Calculated properties

When a neutral Sb antisite on the As site in In4PAsSb2 (space group P3m1, #156) (biaxial ε∥ = -0.75%, (0001) plane in the ordered lattice's basis, cell size 32 atoms, μi at pure-element values) is calculated with r²SCAN+rVV10 (remark: doubtful: it includes the strain energy of another functional's geometry), the E_f is 0.43 eV.